Calculated properties

When the (10-14) face of rhombohedral SrYAlTiO6 (R3) is calculated with r²SCAN, the γ_surf is 1.44 J/m². We ran r²SCAN on rhombohedral NiPt3H2 (R-3m) and found that its formation energy per atom is 0.10 eV atom⁻¹. We ran r²SCAN+rVV10 on monoclinic bismuth iodate sulfate (P21/c) and found that its calculated minimum direct band gap is 3.43 eV. When orthorhombic MgZr2N3 (Pnma) is calculated with r²SCAN, the bulk modulus is 230 GPa. When the (111) face of monoclinic LiZr3TaN6 (C2) is calculated with r²SCAN, the γ_surf is 1.39 J/m². We ran r²SCANh on cubic ordered Ba0.125Sr0.875TiO3 (Pm-3m) and found that its formation energy per atom is -3.47 eV atom⁻¹. When cubic Sr3LaGe4O12 (Im-3m) is calculated with r²SCAN+rVV10, for the best-conducting or the mean polarisation, the interband onset energy (interband ε₂ = 1, best-conducting or average polarisation) is 5.26 eV and the lowest plasmon energy (best-conducting or mean polarization) is 1.69 eV. When hexagonal ordered Sn0.5Ge0.5C3 (P63mc) is calculated with GGA-PBEsol, the formation energy per atom is 1.37 eV atom⁻¹. When tetragonal PdAu3H (P4/nmm) (start: r²SCAN) is calculated with G₀W₀@r²SCAN, the G0W0 electron lifetime at 2 eV is 13.4 fs, the electron λ_inel (2 eV, G₀W₀) is 16.3 nm, the G0W0 hole lifetime at 2 eV is 19.0 fs, the hole λ_inel (2 eV, G₀W₀) is 4.5 nm and the electron λ_inel (5 eV, G₀W₀) is 3.4 nm. When trigonal YAlN2 (P3121) is calculated with r²SCAN, the net magnetic moment μ is 0.00 μ_B/atom. We ran r²SCAN on hexagonal ThAsH (P-6m2) (temperature: 300) and found that its largest principal value of the r2SCAN BTE lattice thermal conductivity tensor at 300 K is 26.17 W/m·K, its isotopically pure average lattice thermal conductivity at 300 K (r2SCAN, BTE) is 24.71 W/m·K, its 4-phonon to total scattering rate ratio for heat-carrying modes (phonon BTE, r2SCAN, 300 K) is 7.1 %, its r2SCAN BTE mean free path Λ50 at 50% thermal conductivity accumulation at 300 K is 94.4 nm, its a-axis lattice thermal conductivity at 300 K (r2SCAN, phonon BTE) is 26.17 W/m·K and its κph(300 K) parallel to b from the Peierls–Boltzmann equation at the r²SCAN level is 26.17 W/m·K. When triclinic Pb3MoO6 (P-1) is calculated with r²SCAN, the bulk modulus is 33 GPa. We ran r²SCAN on Heusler Co2MnSi and found that its maximum magnetic moment on an individual atom is 3.08 μ_B, its net magnetization is 1.34 T, its unsigned degree of spin polarisation at EF is 100 % and its energy change from FM to the most stable non-FM ordering is 182 meV per magnetic atom. In experiments on it, the ordered moment is 3.57 μB (Heusler, for Mn) and the saturation magnetisation is 1.282 T (bulk). When chalcopyrite BeSiAs2 is calculated with r²SCAN, the mass density is 4.09 g cm⁻³, the energy above the convex hull of competing phases is -116 meV per atom and the energy of cohesion is 3.84 eV atom⁻¹. When orthorhombic PuV4O12 (Pbcn) is calculated with r²SCAN, the V/N is 17.1 Å³ per atom. When PaNb3O10 (P6/mmm) is calculated with r²SCAN+rVV10, the bulk modulus is 223 GPa.